Crystal	Symmetry	Functional	net magnetic moment μ [μB/atom]
IrRuMn	#123	r2SCAN meta-GGA	0.0
Sr2Y2As3Cl	R-3m	r2SCAN+rVV10	0.0
Pd2NiO4	#12	PBE+U	0.0
Pt3YB	#187	r2SCAN meta-GGA	0.0